{"compound": "VSn3SSe7", "space_group": "Pm", "system": "2D form, 2 layers", "method": "r2SCAN+D3(BJ)", "average nearest-neighbor distance ⟨d_NN⟩ [angstrom]": 2.593, "thickness between the outermost atoms [angstrom]": 9.448, "mean layer spacing [angstrom]": 6.148}
{"compound": "In2Se", "space_group": "C2/m", "system": "(001) surface, 12.2 Å film", "method": "DFT-PBEsol", "average nearest-neighbor distance ⟨d_NN⟩ [angstrom]": 2.823, "geometric slab thickness excluding atomic radii [angstrom]": 11.80, "shortest interatomic distance [angstrom]": 2.765}